Simulation summary

| crystal | symmetry | functional | result |
|---|---|---|---|
| BrCl5Cs2Os | No. 107 | r²SCAN+rVV10 | effective mass of holes in the a–b plane 4.2 m_0; hole effective mass along c 4.7 m_0 |
| MgNp2Rb2S6 | No. 12 | r²SCAN+rVV10 | m_e* 7.50 m_0 |
| Ga4Rh2Zr3 | No. 174 | DFT (r2SCAN) | per-atom electron population of the occupied Ga(4p) states 2.3; mean energy of the filled gallium 4p states measured from the Fermi level -3.03 eV |
| β-Al12Mg17 | - | DFT (r2SCAN) | bulk modulus 54 GPa |
| YZr5 | No. 8 | DFT (r2SCAN) | Drude plasma energy ħΩ_p 3.02 eV; Fermi-surface rms average of v_F 3.59 ×10⁵ m/s; figure of merit ρ_0λ 21.0 ×10⁻¹⁶ Ω m²; plasma frequency along the direction where it is lowest 2.74 eV; maximum plasma frequency 3.42 eV; ρλ product along the best axis 16.9 ×10⁻¹⁶ Ω m² |
| In2La3Rh4 | No. 12 | DFT (r2SCAN) | volume per atom 22.8 Å³/atom |
| In4IrRhY2 | No. 38 | DFT (r2SCAN) | interband contribution to ε_2 at 3 eV 16; interband contribution to ε_2 at 5 eV 7.9 |
| RbK2PdF6 | P21/c | DFT (r2SCAN) | m_e* along b 6.1 m_0; a-axis electron effective mass 7.1 m_0 |